Simulation summary

| Compound | System | Theory | Remark | σ_surf along the 7.55 Å cell vector (tension-positive convention) [N/m] | Tension-positive surface stress at right angles to the cell's 7.55 Å side [N/m] | Shear surface stress abs(f12) (axis 1 along the 7.55 Å lattice vector) [N/m] |
|---|---|---|---|---|---|---|
| free-standing (101)-oriented anatase TiO2 film (I41/amd, 4 cation layers thick) | 4 adsorbed HF per face in a 2×1 cell (39 Å²) | r²SCAN+rVV10 | not checked against measurements | 0.49 | 0.72 | 0.06 |